{"formula": "the reaction CH3CH(CH3)OH* → CH3C(CH3)OH* + H* on Ru(0001) precovered with 0.6 cymene per nm²", "case": "1.59 nm² cell, cymene: p-cymene", "xc": "rev-vdW-DF2", "breaking C-H bond distance at the TS [angstrom]": 1.46, "modulus of the imaginary harmonic frequency of the transition structure on a rigid slab [cm^-1]": 815, "net adsorbate charge at the transition state from Bader analysis [e]": -0.11, "change in forward activation energy on including zero-point energy [eV]": -0.17}
{"formula": "the reaction (Cp)* → cyclo[CCHCHCHCH]* + H* on Ir(211) precovered with 5.5 O per nm²", "case": "1.09 nm² cell", "xc": "rev-vdW-DF2", "breaking C-H bond distance at the TS [angstrom]": 1.61, "modulus of the imaginary harmonic frequency of the transition structure on a rigid slab [cm^-1]": 725, "net adsorbate charge at the transition state from Bader analysis [e]": -0.06, "change in forward activation energy on including zero-point energy [eV]": -0.19}
{"formula": "the reaction Rh(acac)(CO)2* → Rh(CH3C(O)CHC(CH2)O)(CO)2* + H* on Rh(211) precovered with 4.5 Si per nm²", "case": "1.78 nm² cell, acac: acetylacetonate", "xc": "rev-vdW-DF2", "breaking C-H bond distance at the TS [angstrom]": 1.54, "modulus of the imaginary harmonic frequency of the transition structure on a rigid slab [cm^-1]": 946, "net adsorbate charge at the transition state from Bader analysis [e]": -1.50, "change in forward activation energy on including zero-point energy [eV]": -0.14}
{"formula": "the reaction CH3C(CH3)N* → CH3C(CH2)N* + H* on Al/Cu-terminated θ-CuAl2(101)", "xc": "rev-vdW-DF2", "breaking C-H bond distance at the TS [angstrom]": 1.73, "modulus of the imaginary harmonic frequency of the transition structure on a rigid slab [cm^-1]": 724, "net adsorbate charge at the transition state from Bader analysis [e]": -1.73, "change in forward activation energy on including zero-point energy [eV]": -0.19}
{"formula": "cyclo[CH₂CH₂CH₂CHCH]* + * → cyclo[CH₂CH₂CHCHCH]* + H* on Si-terminated ZrSi₂(021), Miller indices referred to axes with c < a < b", "xc": "rev-vdW-DF2", "breaking C-H bond distance at the TS [angstrom]": 1.53, "modulus of the imaginary harmonic frequency of the transition structure on a rigid slab [cm^-1]": 786, "net adsorbate charge at the transition state from Bader analysis [e]": -1.00, "change in forward activation energy on including zero-point energy [eV]": -0.16}
{"formula": "CH₃CH(CH₃)OH* dissociation to CH₃C(CH₃)OH* + H* on I/Mo(110) with 5.3 I atoms/nm²", "case": "in-plane cell area 1.12 nm²", "xc": "rev-vdW-DF2", "remark": "the layer rearranges into a higher form than its reference, and a lower one may exist", "breaking C-H bond distance at the TS [angstrom]": 1.79, "modulus of the imaginary harmonic frequency of the transition structure on a rigid slab [cm^-1]": 673, "net adsorbate charge at the transition state from Bader analysis [e]": -0.38, "change in forward activation energy on including zero-point energy [eV]": -0.21}
{"formula": "the reaction N(CH3)2* → CH3NCH2* + H* on Si-terminated Mo3Si(110) precovered with 11.8 Si per nm²", "case": "1.35 nm² cell", "xc": "rev-vdW-DF2", "remark": "the barrier may be too low, as DFT didn't follow the whole path", "breaking C-H bond distance at the TS [angstrom]": 2.10, "modulus of the imaginary harmonic frequency of the transition structure on a rigid slab [cm^-1]": 68, "net adsorbate charge at the transition state from Bader analysis [e]": -0.87, "change in forward activation energy on including zero-point energy [eV]": -0.15}
{"formula": "surface reaction CH₃C(CH)NC(CH₂)NC(CH₂)CH₂* → CH₃C(C)NC(CH₂)NC(CH₂)CH₂* + H* over η2-CuAl(001) (Al/Cu termination, b < c < a setting)", "xc": "rev-vdW-DF2", "breaking C-H bond distance at the TS [angstrom]": 1.89, "modulus of the imaginary harmonic frequency of the transition structure on a rigid slab [cm^-1]": 634, "net adsorbate charge at the transition state from Bader analysis [e]": -3.61, "change in forward activation energy on including zero-point energy [eV]": -0.18}
{"formula": "reaction Co(iPr-amd)2* → Co(CH3CH(CH2)NC(CH3)NCH(CH3)CH3)(iPr-amd)* + H* on Co/Si-terminated CoSi(100) precovered with 14.1 Si per nm²", "case": "1.56 nm² cell, iPr-amd: N,N'-diisopropylacetamidinate", "xc": "rev-vdW-DF2", "remark": "the surface itself rearranges; DFT didn't follow the whole path", "breaking C-H bond distance at the TS [angstrom]": 1.43, "modulus of the imaginary harmonic frequency of the transition structure on a rigid slab [cm^-1]": 1423, "net adsorbate charge at the transition state from Bader analysis [e]": -0.45, "change in forward activation energy on including zero-point energy [eV]": -0.21}